beta′-TiCu4: calculated and measured properties

### Lattice constant c
| source | value | notes |
|---|---|---|
| PBEsol | 3.649 Å | calculated |
| r²SCAN | 3.658 Å | calculated |
| experiment | 3.62 Å | α, D1a, MoNi4 type |

### Lattice constant a
| source | value | notes |
|---|---|---|
| r²SCAN | 5.803 Å | calculated |
| PBEsol | 5.776 Å | calculated |
| experiment | 5.84 Å | α, D1a, MoNi4 type |